Computed values

When an In atom (bonded to 6 O; 3.74 Å from the defect) at an O vacancy (charge +2; the missing O was bonded to 2 In and 2 Zn; nearest metals In at 2.0 Å, Zn at 2.5 Å, In at 2.6 Å, Zn at 3.1 Å and Zn at 3.3 Å) in amorphous InGaZnO4 of low density (5.53 g/cm³) is calculated with LAK on r²SCAN geometries (remark: such values missed their lab check, which had only other elements; a learned potential made the glass; includes a lasting rearrangement of the glass), the C_Q(¹¹⁵In) is 205 MHz.

We ran LAK on r²SCAN geometries on an In atom (bonded to 6 O; to 5 O without the defect; 2.61 Å from the defect) at interstitial H (charge -1; as a hydroxyl; nearest metals Zn at 2.2 Å, Zn at 2.4 Å, In at 2.6 Å, In at 2.6 Å and In at 2.7 Å) in amorphous In-Zn-O with In:Zn = 1:1 (remark: such values missed their lab check, which had only other elements; a learned potential made the glass; metals trap two of the electrons, and in HSE06 such forms are almost never as stable as charge +1; includes a lasting rearrangement of the glass) and found that its C_Q(¹¹⁵In) is -152 MHz.

When an In atom (bonded to 5 O and 1 H; to 5 O without the defect; 2.10 Å from the defect) at an O vacancy holding two H (charge 0; as two H on metals; the missing O was bonded to 3 In and 1 Zn; nearest metals In at 2.1 Å, In at 2.2 Å, Zn at 2.3 Å, In at 3.1 Å and In at 3.2 Å) in amorphous oxide with a metal composition of In:Ga:Zn = 10:1:1 is calculated with HSE06 on r²SCAN geometries (remark: such values missed their lab check, which had only other elements; a learned potential made the glass), the C_Q(¹¹⁵In) is 205 MHz.

We ran DFT-r2SCAN on an In atom (bonded to 5 O; 3.69 Å from the defect) at interstitial H (charge +1; as a hydroxyl; nearest metals Ga at 2.3 Å, Ga at 2.5 Å, Zn at 2.7 Å, Ga at 3.3 Å and In at 3.3 Å) in amorphous oxide with a metal composition of In:Ga:Zn = 2:1:2 (remark: such values missed their lab check, which had only other elements; a learned potential made the glass; includes a lasting rearrangement of the glass; the sign means little, as η is near 1) and found that its C_Q(¹¹⁵In) is 234 MHz and its EFG tensor asymmetry is 0.99.

When an In atom (bonded to 6 O at 2.06 to 2.44 Å) in amorphous oxide with a metal composition of In:Ga:Zn = 4:1:1 (undefected host, quenched structure no. 1) is calculated with DFT-r2SCAN (remark: such values missed their lab check, which had only other elements; a learned potential made the glass), the C_Q(¹¹⁵In) is -244 MHz and the EFG tensor asymmetry is 0.27.

When an In atom (bonded to 5 O; to 6 O without the defect; 3.30 Å from the defect) at an O vacancy (charge 0; the missing O was bonded to 2 In and 1 Ga; nearest metals Ga at 1.5 Å, In at 1.8 Å, Zn at 3.2 Å, In at 3.3 Å and Zn at 3.4 Å) in amorphous oxide with a metal composition of In:Ga:Zn = 5:1:6 is calculated with LAK on r²SCAN geometries (remark: such values missed their lab check, which had only other elements; a learned potential made the glass; includes a lasting rearrangement of the glass), the C_Q(¹¹⁵In) is -288 MHz.

We ran r²SCAN with semicore states on an In atom (bonded to 6 O at 2.13 to 2.49 Å) in amorphous In-Ga-Zn oxide (In:Ga:Zn = 3:1:2) (defect-free, quenched sample 3) (remark: such values missed their lab check, which had only other elements; a learned potential made the glass) and found that its C_Q(¹¹⁵In) is 220 MHz.

When an In atom (bonded to 5 O at 2.09 to 2.16 Å) in amorphous oxide with a metal composition of In:Ga:Zn = 1:1:2 (undefected host, quenched structure no. 2) is calculated with r²SCAN with semicore states (remark: such values missed their lab check, which had only other elements; a learned potential made the glass), the C_Q(¹¹⁵In) is -213 MHz.